tetragonal Rb2FBr in P4/mbm / MACE-MPA-0 (machine-learned potential) / volume: 32.5 Å³ per atom
Ruddlesden–Popper Ba3Sn2O7 / MACE-MPA-0 (machine-learned potential) / volume: 16.0 Å³ per atom
NiCu in Cmmm / MACE-MPA-0 (machine-learned potential) / volume: 11.5 Å³ per atom
orthorhombic Sr4Mn5As5 in Amm2 / DFT (PBE) / volume: 23.1 Å³ per atom
trigonal PbVCO in P3m1 / rev-vdW-DF2 / volume: 15.8 Å³ per atom
hexagonal VSiC2 in P63mc / DFT (PBE) / volume: 11.1 Å³ per atom
Sr2Hf7O16 in R-3, -2.25% biaxial strain in the (0001) plane / MACE-MPA-0 (machine-learned potential) / volume: 12.4 Å³ per atom
tetragonal ordered Si0.5Ge0.5 in I-4m2 / GFN1-xTB (tight binding) / volume: 23.1 Å³ per atom
TiSiO4 in Cmmm / PET-OMat-S (machine-learned potential) / volume: 9.4 Å³ per atom
MgSn3Zn2O6 in Pm / PBE+D3(BJ) / volume: 15.7 Å³ per atom
orthorhombic GeSi11 in Pmm2 / GFN1-xTB (tight binding) / volume: 22.2 Å³ per atom
CaCu5 in P6/mmm / RPBE / volume: 16.1 Å³ per atom